Within LDA+SOC, the (101) tetragonal Pu₂Pd₂In surface (P4/mbm) (3.5 Å thick layer) (remark: not the ground state) is found to have a DOS within ~0.2 eV of EF of 3.620 states/eV per atom, a largest single-site spin moment (m_max) of 5.114 μB and a highest atom-resolved orbital moment mL in absolute value of 2.778 μB.
VPt2S4Te2 (C2/m) was studied in HSE06+D3(BJ) (remark: doubtful), where its DOS within ~0.2 eV of EF equals 0.202 states/eV per atom and its spin polarization around the Fermi energy equals 21.41 %.
Within r2SCAN+SOC, the (010) orthorhombic ScZr₇ surface (Immm) (9.8 Å thick layer) is found to have a DOS within ~0.2 eV of EF of 1.143 states/eV per atom.
orthorhombic BaPdZn₂ (Cmcm) was studied in HSE06 hybrid DFT, where its DOS within ~0.2 eV of EF equals 0.405 states/eV per atom.
Within HSE06 hybrid DFT, the (11-20) surface of Sc4C2F (R-3m) (8.2 Å film) is found to have a DOS within ~0.2 eV of EF of 0.470 states/eV per atom.
Within DFT (PBEsol), tetragonal Au₄Ag₅ (I4/mmm) is found to have a DOS within ~0.2 eV of EF of 0.264 states/eV per atom.
Within HSE06 hybrid DFT, the (100) orthorhombic MoPt₂ surface (Immm) (8.2 Å thick layer) is found to have a DOS within ~0.2 eV of EF of 0.446 states/eV per atom.
A nanosheet of tetragonal V₂Se (P4/nmm) (1L nanosheet) was studied in rVV10, where its DOS within ~0.2 eV of EF equals 0.891 states/eV per atom.
Within HSE03, the (100) orthorhombic YNiGe₂ surface (Cmcm) (6.1 Å thick layer) is found to have a DOS within ~0.2 eV of EF of 0.700 states/eV per atom.
Within r2SCAN+SOC, the (110) orthorhombic Nb₂CN surface (Cmc2₁) (12.4 Å thick layer) is found to have a DOS within ~0.2 eV of EF of 0.452 states/eV per atom.
Within r2SCAN meta-GGA, a film, in (010) orientation, of MgNi₅ (thickness of about 11 Å, with substitution of the outermost Ni by Pd) is found to have a DOS within ~0.2 eV of EF of 0.724 states/eV per atom, a spin polarization around the Fermi energy of -47.41 % and a largest single-site spin moment (m_max) of 0.701 μB.
Within HSE06 hybrid DFT, L21 ZrNi₂Ga is found to have a DOS within ~0.2 eV of EF of 0.577 states/eV per atom and a mean Fermi velocity ⟨vF⟩ of 4.159 10⁵ m/s.